Computed values

compound & symmetry & theory & formation energy [eV/atom] \\
\hline
UAg3Ba2S6 & C2/m, No. 12 & r2SCAN+rVV10 & -1.34 \\
RhH2Cl6 & C2/c & r2SCAN+rVV10 & -0.65 \\
C$_{22}$H$_{24}$CuN$_4$O$_4$ & P$\bar{1}$ & r2SCAN+rVV10 & -0.22 \\
Ti$_4$NbAu$_3$ & P4/mmm & r²SCAN & -0.32 \\
CaNi3Si2 & C2/m & r²SCAN & -0.56 \\
AgRuH$_2$Cl$_8$ & P$\bar{1}$ & r2SCAN+rVV10 & -0.67 \\
SrTbAl3O7 & Cmm2 & r²SCAN & -3.44 \\
YSc$_2$SnB & P4/mmm & r²SCAN & -0.64 \\
YCuSi & P6$_3$/mmc & r²SCAN & -0.74 \\
Li$_2$CaCu$_2$As$_2$ & R$\bar{3}$m & r²SCAN & -0.75 \\
Ba$_6$Cu$_3$N$_5$ & P4$_2$mc & r²SCAN & -0.53 \\
WPd$_4$ & R$\bar{3}$m & r²SCAN & 0.01 \\
HfRhSi & Pnma & r²SCAN & -1.12 \\
CaYCu$_{10}$ & Pmmm & r²SCAN & -0.15 \\
NaRuO4 & I41/a & r²SCAN & -1.17 \\
TlCd$_3$O$_4$ & Pmn2$_1$ & r²SCAN & -1.03 \\